InGa2AlSe6 [R3, rhombohedral] was studied in DFT (PBEsol), where its unit-cell edge length a equals 6.573 angstrom, its lattice parameter c equals 17.68 angstrom, its density equals 5.685 g/cm³, its average nearest-neighbor distance equals 2.550 angstrom, its minimum distance from Se to its nearest neighbors equals 2.530 angstrom and its longest Se bond length in the first coordination shell equals 2.801 angstrom.